Calculated properties

Task: estimate the rev-vdW-DF2 result for CH3CH2OH* → CH3CHOH* + H* on Mo(110) already carrying 10.7 × 10¹⁴ O adatoms/cm² (cell cross-section 1.12 nm^2) (remark: this method missed its lab check on clean surfaces' barriers; the layer rearranges into a lower form than its reference; the layer has a lower arrangement that the search missed).
Answer: reverse activation barrier from the separately adsorbed products 1.08 eV